Calculated properties

5-atom Mn cluster on the Ag(111) surface, lowest in energy among the flat-lying isomers
functional: r2SCAN+rVV10
shortest Mn-Mn distance within the cluster: 2.69 Å
shortest distance to a surface Ag atom: 2.69 Å
net Bader charge on the cluster: 1.78 e
net Hirshfeld spin moment on the cluster: 4.5 μB
adhesion energy against the free cluster frozen in this shape (positive if bound): 7.91 eV

rearranged form of bare monoclinic HfO2(001), then modified (O replaced by 2 Br: 0.9 per nm²), recoil ejection of Hf from the surface, kick along the outward normal to the Hf atom, which has 5 Hf-O and 1 Hf-Br bonds to the surface and lies 1.92 Å below the highest atom, 1.06 nm² cell at 0 K, one trajectory after a recoil of 14.96 eV, the departing fragment being the kicked atoms with any ligands that hung on them, less any that have broken away
functional: r2SCAN molecular dynamics
remark: may be off, as the trajectory didn't conserve energy well
rise of the departing fragment (at 132.54 fs): 3.51 Å
rise of the departing fragment (at 175.61 fs): 4.01 Å
rise of the departing fragment (at 230.59 fs): 4.51 Å
rise of the departing fragment (at 283.27 fs): 5.02 Å
rise of the departing fragment (at 346.27 fs): 5.51 Å

In-for-Cu substitution at the (112)[1-10] symmetric tilt grain boundary in the θ phase CuAl2, 1 solute atom per 0.83 nm²
functional: PBEsol
remark: not checked against measurements
segregation energy from a substitutional site in bulk CuAl2 (negative if bound) (most stable site): -0.50 eV

hydroxylated α-Al2O3(0001), with 5.1 terminal OH and 5.1 bridging OH per nm², surface Al atom (bonded to 3 O, and to Cl of the adsorbate; 1.7 Å below the adsorbate-free surface's top heavy atom) beside reacted BCl3 (split into BCl2 (on O) and Cl (on Al)), coverage 0.73 per nm²
functional: PBEsol ΔSCF on r2SCAN+rVV10 geometries
remark: its lab check passed, but had no case like this; other products may be lower
core-level Al 2p3/2 binding-energy shift (relative to the substrate's own line): 0.07 eV

fluorinated bixbyite Y2O3(111), F areal density 3.1 × 10¹⁴ cm⁻², reaction Y(py)* + 3 F* → Y vacancy + YF3(py)(g) (py = pyridine) at a top Y atom (originally bonded to 3 O and 3 F), surface unit cell of 1.94 nm²
functional: rev-vdW-DF2//r2SCAN+rVV10
remark: not checked against measurements; a state may be metastable
desorption energy of the etch product: 7.04 eV

Si(100)-(2×1) surface with one NH2 and one H per dimer (all NH2 on the same side of the dimer row), etch step (*Si)2(*SiH)Si(NH2) + HF(g) + HF(g) → (*Si)2(*SiH)SiF + HF(g) + NH3(g) (HF replacing NH2, with a second HF as the proton's relay), 1.18 nm² supercell
functional: HSE06-D3(BJ)//r2SCAN+rVV10 with a ωB97M-V cluster correction
remark: not checked against measurements
co-adsorption energy of both molecules before reaction (negative if bound): -1.52 eV
reaction energy (from the separated reactants to the separated products): -0.81 eV
reaction energy (from the separated reactants to the adsorbed products, before desorption): -1.40 eV
desorption energy of both gaseous products: 0.59 eV

α-cristobalite SiO2(101) with a single-silanol density of 4.9 nm⁻², reaction O-SiHMe(OEt)* + H2O → O-SiHMe(OH)* + EtOH (co-reactant's ligand exchange; following O-H* + SiHMe(OEt)2 → O-SiHMe(OEt)* + EtOH; the grafted Si is bonded to one O of the surface), 1.63 nm² surface cell
functional: transition-state theory on HSE06-D3(BJ)//r2SCAN+rVV10 with a ωB97M-V cluster correction
remark: r2SCAN+rVV10 missed its lab check on barriers; a higher saddle may lie on the way
log10 of the rate of crossing the barrier in s⁻¹ (from the gas at 1 Torr, per free site, 100 °C): -7.9
log10 of the rate of crossing the barrier in s⁻¹ (from the gas at 1 Torr, per free site, 200 °C): -6.2
log10 of the rate of crossing the barrier in s⁻¹ (from the gas at 1 Torr, per free site, 300 °C): -5.1
log10 of the rate of crossing the barrier in s⁻¹ (from the gas at 1 Torr, per free site, 400 °C): -4.3
log10 of the rate constant of crossing the barrier in s⁻¹ (from the adsorbed state, 100 °C): -6.0
log10 of the rate constant of crossing the barrier in s⁻¹ (from the adsorbed state, 200 °C): -2.3

bare Ru(0001), C atom (bonded to 3 H and C; one of 3 alike) of intact adsorbed dicobalt hexacarbonyl tert-butylacetylene, coverage 0.63 per nm²
functional: PBEsol ΔSCF on r2SCAN+rVV10 geometries
remark: not checked against measurements; partly dissociated, with a bond stretched by over 18%; a charge-transfer final state, so the main line may lie higher
core-level C 1s binding-energy shift (relative to C bonded to 3 H and C in gaseous CCTBA, after adding the adsorbate-free surface's work function): -1.40 eV

amorphous indium gallium zinc oxide with an atomic ratio of In:Ga:Zn = 3:1:2, O atom (of a hydroxyl; neighbours Zn at 1.95 Å (which has 4 O), In at 2.26 Å (5 O), In at 2.47 Å (7 O); H at 0.972 Å; 0.97 Å from the defect) at interstitial H (charge -1; as a hydroxyl; nearest metals Zn at 2.6 Å, In at 2.8 Å, Ga at 2.8 Å, In at 2.8 Å and Zn at 2.9 Å)
functional: LAK ΔSCF on r2SCAN geometries
remark: a learned potential made the glass; it may ionize in a larger cell; metals trap two of the electrons, and in HSE06 such forms are almost never as stable as charge +1; without the cell's charged background, about 0.2 eV higher per unit of positive charge
core-level O 1s binding-energy shift (relative to its element's mean in the defect-free film): 0.65 eV

P on the Mo site at the tetragonal MoSi2(110)/Ti(0001) coincidence interface, most stable solute site, one solute atom every 0.71 nm², 4:9 match of surface cells, rotated 0.1°, Ti strained 2.8% and 2.5% in-plane
functional: r2SCAN
remark: an idealized interface, with no sites tried inside the Ti
shortest P-Si distance from the solute: 2.27 Å
shortest P-Ti distance from the solute: 2.47 Å
shortest P-Mo distance from the solute: 2.76 Å
Bader charge of the P solute: -1.43 e
Voronoi volume of the P solute: 14.9 Å³

3C-SiC [F-43m], Y on Si's site, charge +1, 2 unpaired electrons
functional: HSE06 (partly with r2SCAN force constants) + T-matrix
remark: not checked against measurements; the defect's scattering is probably a little low; a charged defect's resonance can depend on the cell's size; leaves out scattering by the defect's spin or reorientation; from a small supercell, whose images affect the defect strongly
lowest resonant phonon-scattering frequency (sharp or broad, from the scattering phase shifts): 2.8 THz

In-Ga-O in the amorphous phase (In:Ga at. ratio 1:2), O atom (bonded to 4 Ga; 3.39 Å from the defect) at an O vacancy (charge 0; the missing O was bonded to 2 In and 1 Ga; nearest metals Ga at 1.6 Å, In at 1.7 Å, In at 2.7 Å, In at 2.9 Å and Ga at 3.4 Å)
functional: LAK on r2SCAN geometries
remark: such values missed their lab check; a learned potential made the glass
quadrupole coupling C_Q of ¹⁷O: 2.13 MHz

AlNi [Pm-3m, no. 221], Sb-for-Al substitution, chemical potentials bounded by the elemental phases or spontaneous vacancy formation, competing compounds not considered
functional: RPBE on r2SCAN geometries
remark: not checked against measurements
solution energy (Ni-rich, Sb from bulk Sb): 0.74 eV
solution energy (Al-rich, Sb from bulk Sb): 1.78 eV

protonolysis reaction Al(CH3)2Cl(g) + CH3SH(g) → Al(CH3S)(CH3)2(g) + HCl(g)
functional: ωB97M-V//ωB97X-D3(BJ)
reaction enthalpy at 298 K: 62.3 kJ/mol
Gibbs energy of reaction at 100 °C and 1 bar: 69.5 kJ/mol
Gibbs energy of reaction at 200 °C and 1 bar: 71.7 kJ/mol
Gibbs energy of reaction at 300 °C and 1 bar: 73.9 kJ/mol
Gibbs energy of reaction at 400 °C and 1 bar: 76.1 kJ/mol

oxygen vacancy (V_O) in amorphous gallium zinc oxide with Ga:Zn = 1:5, average of all samples
functional: HSE06
remark: a learned potential made the glass; not checked against measurements; the RPA puts such levels lower in energy
transition level below conduction band (+2/0, between each charge's most stable site): 0.02 eV

the gas-phase reaction Ru(dmbd)(CO)2 + Si(CH3)(OSiH3)3 → Ru(Si(OSiH3)3)(dmbd)(CH3)(CO)2, second reactant: a molecular model of a methyl; surface modeled: a low-k organosilicate; dmbd: 2,3-dimethylbutadiene
functional: transition-state theory with Eckart tunneling on PBE0-D3(BJ)//ωB97X-D3(BJ)
remark: not checked against measurements; the pair has a much lower bound form, so the molecule may stay on the site instead; part of the path wasn't followed, so the barrier may be higher
log10 of the rate constant in cm³ molecule⁻¹ s⁻¹ (100 °C, high-pressure limit): -23.2
log10 of the rate constant in cm³ molecule⁻¹ s⁻¹ (200 °C, high-pressure limit): -22.0
log10 of the rate constant in cm³ molecule⁻¹ s⁻¹ (300 °C, high-pressure limit): -21.2
log10 of the rate constant in cm³ molecule⁻¹ s⁻¹ (400 °C, high-pressure limit): -20.7

N adatom on Ir(111) precovered with 2.9 PF3 per nm², 1.03 nm² surface supercell
functional: rev-vdW-DF2
remark: this method missed its lab check on clean surfaces
formation energy (against NH3(g) and H2(g)): 0.56 eV
change in adsorption energy from the clean surface (positive if weaker): 0.06 eV

ordered In0.5Al0.5P [P-4m2, no. 115], Gd-for-Al substitution
functional: HSE06
distance from the Gd atom to its nearest neighbour, P (charge 0): 2.70 Å
displacement of the Gd atom from the lattice site (charge 0): 0.02 Å

ordered GeSe0.25S0.75 [P-1, no. 2], O-for-Se substitution, ordered alloy, chemical potentials referenced to the elemental phases
functional: HSE06
remark: not checked against measurements
formation energy with Fermi level in mid gap: -1.27 eV
most stable charge with Fermi level in mid gap: 0.00 e
formation energy with Fermi level at valence band top (charge 0): -1.27 eV

Hf-N bond breaking at the oxidized surface of hafnium nitride (modeled by the cluster HfF3-NH2) by an aqueous F⁻ etchant, 1 M etchant, 3 more waters treated explicitly, bond from the metal to the incoming group forms first
functional: ωB97M-V/C-PCM//B3LYP-D4
remark: this method missed its lab check; includes the metal's uptake of water; the metal may hold too few waters
Gibbs energy of the reactant complex relative to the separated reactants (25 °C): -192.4 kJ/mol
Gibbs energy of the first transition state relative to the separated reactants (Hf-F forms, 25 °C): -158.2 kJ/mol
Gibbs energy of the intermediate relative to the separated reactants (with the bond whole and a new group other than water on the metal, 25 °C): -231.5 kJ/mol
Gibbs energy of the second transition state relative to the separated reactants (Hf-N breaks, 25 °C): -181.4 kJ/mol
Gibbs energy of the product complex relative to the separated reactants (25 °C): -229.0 kJ/mol

an O vacancy near the interface of amorphous HfO2 on amorphous SiO2 (model 2), 5.3 Å into the amorphous SiO2 from interface 1, total charge 0, reaction: Si-Si + H2 → Si-H + H-Si
functional: r2SCAN
remark: one path at one site in one model; not checked against measurements
energy of the initial state relative to the neutral site alone and H2 in the gas: 0.05 eV
energy of the transition state relative to the neutral site alone and H2 in the gas: 1.85 eV
energy of the final state relative to the neutral site alone and H2 in the gas: -1.12 eV

CH3OH* → CH2OH* + H* on Mo(321) precovered with 6.3 I/nm², 1.11 nm² surface supercell
functional: optB88-vdW//rev-vdW-DF2
remark: not checked against measurements
reaction energy (each species adsorbed separately): 0.09 eV

pristine Rh(111) slab, band of the symmetric Mo-O stretch of O bonded to Mo and Rh (one mode per cell) at the reacting site before the step MoO2Cl* → MoO2* + Cl* (earlier: MoO2Cl2 dissociates at its bond to Cl), 1.0 nm² supercell
functional: rev-vdW-DF2
remark: such values missed their lab check in r2SCAN+rVV10
harmonic wavenumber: 799 cm-1

amorphous InGaZnO4, one Kr atom, at one cell's lowest site, centred 2.09 Å from the nearest atom of the undisturbed glass, closest contact Kr to O 2.74 Å
functional: rev-vdW-DF2 on r2SCAN+rVV10 geometries
remark: not checked against measurements; a learned potential made the glass; bonds of the glass change
solution energy (from the free gas, negative if bound): 2.47 eV

Si(111) with an overlayer of Si3N4, Si atom (bonded to 3 N at 1.76 to 1.87 Å and 1 Si at 2.50 Å; 2.1 Å from the defect's centre; 1.1 Å into the amorphous Si3N4 from the interface) at an N vacancy (charge -1; 1.2 Å into the amorphous Si3N4 from the interface) in a stack
functional: HSE06 ΔSCF
remark: atoms' shifts narrowly missed their lab check; one small model of the interface; the frozen core made Si's shifts 12% too large in test molecules; includes this model's interface dipole
core-level Si 2p binding-energy shift (relative to the mean line inside the Si without the defect): 0.54 eV

gaseous Ti(NH2)(NMe2), name: amido(dimethylamido)titanium
functional: binary-encounter-Bethe (BEB) theory on G0W0 levels//ωB97X-D3(BJ)
remark: not checked against measurements; a structure keeps a stray imaginary mode
total electron-impact ionization cross section at 8 eV: 0.360 Å²
total electron-impact ionization cross section at 10 eV: 1.22 Å²
total electron-impact ionization cross section at 12 eV: 2.30 Å²
total electron-impact ionization cross section at 15 eV: 4.15 Å²
total electron-impact ionization cross section at 20 eV: 7.66 Å²
total electron-impact ionization cross section at 30 eV: 12.4 Å²

mixed-dimer (2×4) reconstruction of otherwise bare GaP(001), reaction AsH3(g) + CH3* → AsH2* + CH4(g) (exchange with a surface group; the molecule's H atom bonds to the surface group's C atom, and the rest of the molecule stays on the surface) at a surface Ga atom, neighbouring P capped by H, 2.36 nm² simulation cell
functional: transition-state theory on rev-vdW-DF2//r2SCAN+rVV10
remark: not checked against measurements; the barrier may be largely the molecule's release from another site
log10 of the rate of crossing the barrier in s⁻¹ (from the gas at 1 Torr, per free site, 400 °C): -7.1
log10 of the rate of crossing the barrier in s⁻¹ (from the gas at 1 Torr, per free site, 550 °C): -5.5
log10 of the rate of crossing the barrier in s⁻¹ (from the gas at 1 Torr, per free site, 700 °C): -4.3
log10 of the rate constant of crossing the barrier in s⁻¹ (from the adsorbed state, 400 °C): -0.1
log10 of the rate constant of crossing the barrier in s⁻¹ (from the adsorbed state, 550 °C): 2.0
log10 of the rate constant of crossing the barrier in s⁻¹ (from the adsorbed state, 700 °C): 3.5

(-111) HfF4 surface, reaction Hf(NMe2)2* + F* + Ga(NMe2)3(g) → Hf(NMe2)3* + GaF(NMe2)2(g) at a top Hf atom (originally bonded to 6 F), surface unit cell of 1.78 nm²
functional: ωB97M-V//r2SCAN+rVV10
remark: not checked against measurements; a state may be metastable
reaction energy of the ligand's uptake: 0.38 eV

an α-In2Se3-type monolayer of In2SSe2 (S-In-Se-In-Se from the bottom), the polar form is the one with its fourfold metal below, in a form with sixfold metals and the middle anion centred (AbCaB), on its own relaxed lattice
functional: LDA
remark: not checked against measurements
energy relative to the polar form: -49.27 meV per 5-atom cell

ordered In0.125Al0.875N [Cm, no. 8], Li-for-Al substitution, ordered-alloy cell, site 2a, N coordination number 4, mean interatomic distance to these N atoms 1.91 Å
functional: HSE06
remark: a lower state may be missing; the host's gap may be too narrow
transition level above valence band (0/-1): 0.87 eV
transition level below conduction band (0/-1): 3.67 eV
transition level above valence band (-1/-2): 1.63 eV
transition level below conduction band (-1/-2): 2.91 eV

thermal ALD of MoSi2 on Mo/Si-terminated tetragonal MoSi2(110) from MoO2Cl2, then SiHCl3, then H2, doses: 10 Pa for 2 s then 100 Pa for 10 s then 100 Pa for 10 s, with 5 s purges
functional: a mean-field microkinetic model on optB88-vdW//rev-vdW-DF2 (worse than guessing on published processes)
remark: this model missed its lab check; some by-products' volatility is assumed; self-limited growth, off the film's composition, with solid SiO2 favoured
net Mo growth per cycle (300 °C): 0.17 atoms/nm²
net Si growth per cycle (300 °C): 0.11 atoms/nm²

zinc-blende GaAs [F-43m, no. 216], Se-for-As substitution, charge +1, atom: Ga with 3 As at 2.43 Å and 1 Se at 2.56 Å, 2.6 Å from the defect
functional: HSE06 ΔSCF on r2SCAN geometries
remark: such values missed their lab check, which had only other elements; one k-point can split like atoms by about 0.3 eV
core-level Ga 2p binding-energy shift (relative to the perfect crystal): 0.58 eV